DFT results

Q: What does LDA give for LaHF (space group F-43m) (at 12 GPa)?
A: The density of states within about 0.2 eV of the Fermi level is 0.343 states/eV per atom and the mean Fermi velocity is 5.308 10⁵ m/s.